First-principles data

GeO3Ti (#148), under biaxial strain of -3% in the (0001) plane, other dimensions fixed / HSEsol / theoretical bandgap energy 1.79 eV
Ca2NbO6Sc (#123) / GW (G₀W₀@PBE) / theoretical E_g^dir 2.949 eV